DFT results

At the HSE06 level, MgTiTeO6 (P312) shows a bulk modulus K of 128 GPa. According to r2SCAN+rVV10, InCu (Pmma, no. 51) has a N(E) within ~0.2 eV of EF of 0.240 states/eV per atom and an average band velocity magnitude at EF of 10.15 10⁵ m/s. According to r2SCAN+D4, Li2AlBSe4 (I-4, no. 82) has a minimum optical phonon frequency ω_min at the Γ point (imaginary modes negative) of 84.52 cm^-1, an average ε∞ of 5.128, an isotropically averaged refractive index n(λ → ∞) of 2.265 and a birefringence Δn (ne − no) of 0.048. At the r2SCAN level, NaCeSe2 (R-3m, no. 166) shows a magnetic moment of 0.25 Bohr magnetons per atom. In experiments on unstrained MnGaGe (Cu2Sb type, P4/nmm), the ordered moment is 1.66 μB (for Mn, M(I) site). At the PBEsol level, MnGaGe (P4/nmm, no. 129) (ε_biax = -2.4% in the (100) plane) shows a N(E) within ~0.2 eV of EF of 0.613 states/eV per atom, a spin polarization near EF of -60.43 %, a highest spin moment of any atom of 1.654 μ_B, a ΔE vs. the undeformed cell of 10.38 meV per atom and an average in-plane stress (tensile positive) of -5.535 GPa. At the HISS level, PtCuPS2 (Cmc21, no. 36) (remark: doubtful) shows an average electron effective mass of 0.35 m_0. According to optB86b-vdW, Mn2NiPt9 (P-3m1) has a magnetic moment of 0.78 Bohr magnetons per atom. At the r2SCAN level, Co2Al2Si (P-3m1, no. 164) (uniaxial strain ε = +1% along [0001]) shows a V/N of 12.7 Å^3/atom. At the DD-r2SCANH level, Ga3AlP2As2 (R3m, no. 160) (ε_biax = +3% in the (11-20) plane) shows a calculated energy band gap of 1.57 eV. At the r2SCAN+SOC level, Ge4AsP3 (I4mm, no. 107) (pressure: 3 GPa) shows a N(E) within ~0.2 eV of EF of 0.191 states/eV per atom. At the HSE06 level, hexagonal tungsten carbide (P-6m2, no. 187) (+3% biaxial strain in (11-20), no Poisson relaxation) shows a minimum optical phonon frequency ω_min at the Γ point (imaginary modes negative) of 483.7 cm^-1. At the PBEsol level, Pb3ZnS4 (P4/mmm) shows a modulus of rigidity (Hill average) of 26.02 GPa, a Hill-averaged Young's modulus of 67.41 GPa, an elastic stiffness constant C11 of 95.12 GPa, an elastic stiffness constant C12 of 55.87 GPa, an elastic stiffness constant C13 of 17.93 GPa and an elastic stiffness constant C33 of 121.1 GPa. According to rev-vdW-DF2, MgCdS2 (P4/mmm) (remark: doubtful: the gap is so narrow that the bands may be crossed or inverted) has a calculated energy band gap of 0.12 eV. According to PBEsol, GaSiO3 (P-31m) (+1.5% shear strain between [0001] and [11-20]) has a ΔE vs. the undeformed cell of 0.331 meV per atom and a shear stress τ of 0.615 GPa. According to r2SCAN, BaP4 (P21/c) has a calculated minimum direct energy gap of 0.514 eV. According to r2SCAN, CaAu2In (P4/mmm) has a minimum optical phonon frequency ω_min at the Γ point (imaginary modes negative) of 30.38 cm^-1. At the PET-OMat-S (machine-learned potential) level, FeCoSnSi3 (C2, no. 5) shows a modulus of rigidity (Hill average) of 77.90 GPa, a Hill-averaged Young's modulus of 198.8 GPa, a frequency of the highest optical mode at Γ in the computed cell of 347.8 cm^-1, an energy relative to the composition-weighted average of FeCoSn4 and FeCoSi4 in their I422 forms of 126.7 meV per atom, a ν (Hill average) of 0.276 and an aggregate compressional wave velocity VP of 6.283 km/s. According to PBEsol, ScCuZnAl (F-43m, no. 216) has a V/N of 15.0 Å^3/atom. According to PBEsol, Nb3TiCN2 (Immm, no. 71) has a V/N of 11.7 Å^3/atom. According to PBEsol, Be2CdZnTe4 (P3m1) has a static dielectric constant κ of 9.9. At the PBEsol level, Ba2CaH6 (Fm-3m, no. 225) shows an orientationally averaged effective hole mass (harmonic average) of 2.095 m_0, a modulus of rigidity (Hill average) of 18.99 GPa, a Hill-averaged Young's modulus of 46.07 GPa, an elastic stiffness constant C11 of 61.91 GPa and an elastic stiffness constant C12 of 9.15 GPa. At the HSE03 level, Nb6RhGa (Pm-3) shows a V/N of 17.0 Å^3/atom. According to HSE06, NbCdGa2 (P4/mmm, no. 123) (same cell size and shape as HfCdGa2) (remark: without LO-TO splitting) has a highest phonon wavenumber at q = 0 (without LO–TO splitting) of 184 cm^-1. According to WC, Mg2Rh2Ge (C2/m, no. 12) has a calculated energy band gap of 0.00 eV.